Compound & Space group & System & Functional & Remark & Lowest resonance frequency in phonon scattering from the phase shifts, including broad resonances [THz] \\
\hline
α-Al2O3 & R-3c & vacancy on O's site, neutral & r2SCAN + T-matrix & not checked against measurements; a lower structure may have been missed; this charge state may not be the stable one & 5.8 \\
Ge & - & Cr interstitial defect, +1 charge state with 5 unpaired e⁻ & PBEsol (partly with r2SCAN force constants) + T-matrix & not checked against measurements; leaves out scattering by the defect's spin or reorientation; the host's gap nearly or wholly closes in this functional; rough, as an atom is too loosely held to be harmonic; sensitive to a small gap between the defect's levels & 1.2 \\
diamond (C) & - & Fe interstitial defect, charge state +1, 1 unpaired electron & HSE06 (partly with r2SCAN force constants) + T-matrix & not checked against measurements; leaves out scattering by the defect's spin or reorientation; from a small supercell, whose images affect the defect strongly & 5.6 \\
3C-SiC & F-43m & Ni on Si's site, charge -1, 3 unpaired electrons & r2SCAN + T-matrix & not checked against measurements; the defect's scattering is probably a little low; a charged defect's resonance can depend on the cell's size; leaves out scattering by the defect's spin or reorientation & 6.1 \\
beta-Si3N4 & P63/m & Sb on Si's site, charge +1 & r2SCAN + T-matrix & not checked against measurements; the defect's scattering is probably a little low; a charged defect's resonance can depend on the cell's size; this method makes the pure crystal's conductivity far too high & 4.3 \\
ZnTe & F-43m & F on Te's site, charge +1, F relaxed off the site & PBEsol (partly with r2SCAN force constants) + T-matrix & not checked against measurements; the defect's scattering is probably a little low; a charged defect's resonance can depend on the cell's size & 2.3 \\
ZnInGaO4 & R3m & vanadium dopant on a Ga site, ordered structure, +2 charge state & HSE06 (partly with r2SCAN force constants) + T-matrix & not checked against measurements; the defect's scattering is probably a little low; a charged defect's resonance can depend on the cell's size; the real, disordered material conducts heat much less well & 4.9 \\
GaN & - & F dopant on a N site, charge state +2 & PBEsol (partly with r2SCAN force constants) + T-matrix & not checked against measurements; the defect's scattering is probably a little low; a charged defect's resonance can depend on the cell's size & 3.2 \\
c-BP & - & O dopant on a P site, q = -1, with off-site relaxation of the oxygen atom & r2SCAN + T-matrix & not checked against measurements & 5.8 \\
AlN & - & C interstitial defect, charge state -2 & PBEsol (partly with r2SCAN force constants) + T-matrix & not checked against measurements; the defect's scattering is probably a little low; a charged defect's resonance can depend on the cell's size; from a small supercell, whose images affect the defect strongly & 5.5 \\
cassiterite (SnO2) & - & Pt dopant on a Sn site, zero net charge & r2SCAN + T-matrix & not checked against measurements & 4.2 \\
zinc-blende InAs & F-43m & B on In's site, neutral & PBEsol (partly with r2SCAN force constants) + T-matrix & not checked against measurements; the host's gap nearly or wholly closes in this functional & 2.5 \\
wurtzite BeO & P63mc & vacancy on Be's site, charge -2 & HSE06 (partly with r2SCAN force constants) + T-matrix & not checked against measurements; the defect's scattering is probably a little low; a charged defect's resonance can depend on the cell's size; a lower structure may have been missed; this charge state may not be the stable one & 9.8 \\
beta-Ga2O3 & - & Li interstitial defect, charge state +1 & r2SCAN + T-matrix & not checked against measurements; the defect's scattering is probably a little low; a charged defect's resonance can depend on the cell's size & 2.7 \\
wurtzite ZnO & P63mc & Y on Zn's site, charge +1 & r2SCAN + T-matrix & not checked against measurements; the defect's scattering is probably a little low; a charged defect's resonance can depend on the cell's size & 1.6 \\